Computed values

r2SCAN on HSE06 geometries predicts that Sc on Zr's site next to a vacancy of O in monoclinic ZrO2 (space group P21/c) (charge +2, spin 1/2, on the O site with 3 Zr at a mean 2.09 Å, about C1 symmetry, nucleus: Zr with 7 O at 2.04 to 2.28 Å, 4.66 Å from the atom with the most spin) (remark: the isotropic part is numerically unsure by about 3 MHz; the isotropic part lacks core polarization; in a test radical the isotropic part was over 25% off the all-electron value) has an isotropic ⁹¹Zr hyperfine coupling a of -3.44 MHz.